the interface between ZrRh3 and Si(111) was studied in DFT (r2SCAN), where its interface energy per unit area equals -1.39 J/m^2.
the interface between NbRh and InGaAs2(110) was studied in DFT (r2SCAN), where its interface energy per unit area equals 0.53 J/m^2.
the interface between TaB2 and GaAs(001) was studied in DFT (r2SCAN), where its interface energy per unit area equals 1.36 J/m^2.
the interface between Mo8P5 and Ge(001) was studied in DFT (r2SCAN), where its interface energy per unit area equals 1.16 J/m^2.
Within DFT (r2SCAN), the interface between RuZn3 and diamond(001) is found to have an interface energy per unit area of 3.95 J/m^2.
Within DFT (r2SCAN), the interface between NiAs and BP(001) is found to have an interface energy per unit area of 0.83 J/m^2.
the interface between Nb3Au and 4H-SiC(000-1) was studied in DFT (r2SCAN), where its interface energy per unit area equals 1.55 J/m^2.
Within DFT (r2SCAN), the interface between NiAs and AlN(000-1) is found to have an interface energy per unit area of 2.00 J/m^2.
the interface between Pd and CdTe(110) was studied in DFT (r2SCAN), where its interface energy per unit area equals 0.02 J/m^2.
the interface between MgY and 4H-SiC(0001) was studied in DFT (r2SCAN), where its interface energy per unit area equals 0.95 J/m^2.
the interface between PdIn and Si(111) was studied in DFT (r2SCAN), where its interface energy per unit area equals 0.39 J/m^2.
the interface between IrSi and InAlP2(001) was studied in DFT (r2SCAN), where its interface energy per unit area equals 1.26 J/m^2.
Within DFT (r2SCAN), the interface between HfSi and Si(001) is found to have an interface energy per unit area of 1.82 J/m^2.
Within DFT (r2SCAN), the interface between Cu2As and c-BN(001) is found to have an interface energy per unit area of 4.14 J/m^2.
Within DFT (r2SCAN), Er2Pt on Ga2AsP(001) is found to have an interface energy per unit area of -1.04 J/m^2.
Within DFT (r2SCAN), Tl on SiGe(110) is found to have an interface energy per unit area of 0.85 J/m^2.